Computed values

- alpha-quartz silicon dioxide, complex formed by a substitutional carbon impurity at the oxygen site and a substitutional carbon impurity at the silicon site, charge +1, spin 1/2, about C1 symmetry, nucleus: O with 1 C at 1.28 Å and 1 Si at 1.71 Å, 2.41 Å from the atom with the most spin: DFT-HSE06 ¹⁷O isotropic hyperfine coupling constant -7.35 MHz, anisotropic ¹⁷O hyperfine coupling constant b (A∥ = a + 2b) -9.47 MHz, eQV_zz/h at the ¹⁷O nucleus -8.32 MHz, EFG asymmetry parameter η 0.65, spin-up minus spin-down electron count in the atom's Voronoi cell 0.047 electrons, spin-up minus spin-down s occupation in the atom's PAW sphere 0.001 electrons